{"formula": "bare monoclinic-phase ZrO2 (-111) substrate", "case": "In atom (bonded to 3 C, and to O of the surface) of intact adsorbed InMe3, coverage 0.75 per nm²", "xc": "PBEsol ΔSCF on r2SCAN+rVV10 geometries", "remark": "its lab check passed, but had no case like this; its calibration, in a metal, may not carry over", "E_B(In 3d5/2) (adsorbate-free surface E_vac = 0, calibrated to one experimental line) [eV]": 448.81}
{"formula": "bare InAs(110) surface", "case": "surface In atom (bonded to 3 As, and to O of the adsorbate; 0.6 Å below the adsorbate-free surface's top heavy atom; one of 2 alike) beside the adsorbed product of the step MoO2Cl2 → MoO2Cl* + Cl*, coverage 0.64 per nm²", "xc": "HSE06 ΔSCF on r2SCAN+rVV10 geometries", "remark": "its lab check passed, but had no case like this; its calibration, in a metal, may not carry over; the product may have lower forms", "E_B(In 3d5/2) (adsorbate-free surface E_vac = 0, calibrated to one experimental line) [eV]": 449.08}
{"formula": "bare InP(110) surface", "case": "surface In atom (bonded to 3 P, and to O of the adsorbate; 0.4 Å below the adsorbate-free surface's top heavy atom) beside intact adsorbed RuO4, coverage 0.68 per nm²", "xc": "PBEsol ΔSCF on r2SCAN+rVV10 geometries", "remark": "its lab check passed, but had no case like this; partly dissociated, with a bond stretched by over 18%; its calibration, in a metal, may not carry over; at best metastable, as a reacted form is lower", "E_B(In 3d5/2) (adsorbate-free surface E_vac = 0, calibrated to one experimental line) [eV]": 448.96}
{"formula": "hydroxylated (111) surface of bixbyite-type In2O3 with a bridging OH coverage of 3.4 nm⁻²", "case": "surface In atom (bonded to 5 O, and to F of the adsorbate; 1.4 Å below the adsorbate-free surface's top heavy atom; one of 2 alike) beside reacted MoF6 (split into F5MoO (with O from the slab, on In) and F (on In)), coverage 0.56 per nm²", "xc": "r2SCAN ΔSCF on r2SCAN+rVV10 geometries", "remark": "its lab check passed, but had no case like this; its calibration, in a metal, may not carry over; other products may be lower", "E_B(In 3d5/2) (adsorbate-free surface E_vac = 0, calibrated to one experimental line) [eV]": 448.79}
{"formula": "OH-terminated amorphous InGaZnO4 (6.9 OH nm⁻²)", "case": "surface In atom (bonded to 4 O; 1.2 Å below the adsorbate-free surface's top heavy atom) beside the adsorbed product of the step O-H* + O-ZnEt* → (O)2Zn* + C2H6 (earlier: ZnEt2 binds at O-H and loses Et as C2H6), coverage 0.86 per nm²", "xc": "r2SCAN ΔSCF on r2SCAN+rVV10 geometries", "remark": "its lab check passed, but had no case like this; one small patch, and a learned potential made the glass; the surface is metastable, as it has a lower form; its calibration, in a metal, may not carry over; the product may have lower forms", "E_B(In 3d5/2) (adsorbate-free surface E_vac = 0, calibrated to one experimental line) [eV]": 449.67}
{"formula": "α-cristobalite SiO2(101) with 4.9 single silanols per nm²", "case": "In atom (bonded to 3 I, and to O of the surface) of intact adsorbed InI3, coverage 0.61 per nm²", "xc": "r2SCAN ΔSCF on r2SCAN+rVV10 geometries", "remark": "its lab check passed, but had no case like this; its calibration, in a metal, may not carry over", "E_B(In 3d5/2) (adsorbate-free surface E_vac = 0, calibrated to one experimental line) [eV]": 451.37}
{"formula": "a-Si2N2O carrying 1.7 NH2, 3.4 OH and 3.4 NH groups per square nanometre", "case": "In atom (bonded to 3 C, and to O of the surface) of intact adsorbed InMe3, coverage 0.85 per nm²", "xc": "PBEsol ΔSCF on r2SCAN+rVV10 geometries", "remark": "its lab check passed, but had no case like this; one small patch, and a learned potential made the glass; the surface is metastable, as it has a lower form; its calibration, in a metal, may not carry over", "E_B(In 3d5/2) (adsorbate-free surface E_vac = 0, calibrated to one experimental line) [eV]": 448.81}
{"formula": "hydroxylated wurtzite ZnO(0001), with 5.6 bridging OH per nm²", "case": "In atom (in C6H15InN; bonded to 2 C, and to 2 O of the surface) of the adsorbed product of the step O-H* + InMe2(dmp) → O-InMe(dmp)* + CH4 (dmp = 3-dimethylaminopropyl), coverage 0.92 per nm²", "xc": "HSE06 ΔSCF on r2SCAN+rVV10 geometries", "remark": "its lab check passed, but had no case like this; the slab has an unscreened polarization field; the slab's own field lowers the top's lines by roughly 0.2 eV against the substrate's; its calibration, in a metal, may not carry over; the product may have lower forms", "E_B(In 3d5/2) (adsorbate-free surface E_vac = 0, calibrated to one experimental line) [eV]": 447.38}